r2SCAN+rVV10 gives a substrate-free film of 4 cation layers cut parallel to (0001) from a wurtzite-type GaN crystal (P63mc) (OH⁻/H⁺ adsorbed on the positive/negative polar surface, 3 of each per 2×2 supercell of area 35 Å²) (remark: not checked against measurements) a fraction of the bulk polar displacement present at the slab centre, along the bulk polar direction of 111 %, an in-plane polar displacement of cations relative to anions at the film centre (magnitude) of 0.021 Å and a mid-film polar displacement δ_z (cations relative to anions, z toward the positive face) of 0.713 Å.
r2SCAN+rVV10 predicts that a freestanding nanosheet of polar Pmn2_1-phase HfO2 with (110) faces and 8 cation layers (indices based on a 3.4 × 5.1 × 3.8 Å unit cell, bare surfaces) (remark: not checked against measurements) has a fraction of the bulk polar displacement present at the slab centre, along the bulk polar direction of 101 %, an in-plane polar displacement of cations relative to anions at the film centre (magnitude) of 0.317 Å and an out-of-plane polar displacement of cations relative to anions at the film centre (magnitude) of 0.000 Å.
r2SCAN+rVV10 gives an unsupported 6-cation-layer (100) slab cleaved from ferroelectric o-ZrO2 (Pca21) (bulk P along [001], HCl surface density of 1 per 26 Å² on each of the two faces) (remark: not checked against measurements) a fraction of the bulk polar displacement present at the slab centre, along the bulk polar direction of 91 %, an in-plane polar displacement of cations relative to anions at the film centre (magnitude) of 0.264 Å and an out-of-plane polar displacement of cations relative to anions at the film centre (magnitude) of 0.000 Å.
r2SCAN+rVV10 gives an unsupported 6-cation-layer (001) slab cleaved from ferroelectric o-Hf0.5Zr0.5O2 (Pca21) (polarization along the c axis, alternating Hf/Zr layers, OH⁻ added to the positive side and H⁺ to the negative side, 1 of each per 26 Å² surface cell) (remark: not checked against measurements) a fraction of the bulk polar displacement present at the slab centre, along the bulk polar direction of 109 %, an in-plane polar displacement of cations relative to anions at the film centre (magnitude) of 0.006 Å and a mid-film polar displacement δ_z (cations relative to anions, z toward the positive face) of 0.316 Å.